We ran r²SCAN molecular dynamics on the recoil ejection of AlCl2 from the surface of initially adsorbate-free Al(110) slab with Cl added at an areal density of 8.9 nm⁻² (kick along the outward normal to the group AlCl2 as a whole, which has 2 Al-Cl bonds to the surface and whose Al lies 1.66 Å below the highest atom, 0.90 nm² cell at 0 K) (remark: not checked against measurements) and found that its outward translational energy of desorbed AlCl3 (estimated, 3.329 eV recoil) is 0.29 eV, its outward translational energy of desorbed AlCl3 (estimated, 3.782 eV recoil) is 0.62 eV, its outward translational energy of desorbed AlCl3 (estimated, 4.883 eV recoil) is 0.91 eV and its outward translational energy of desorbed AlCl3 (estimated, 5.626 eV recoil) is 1.08 eV.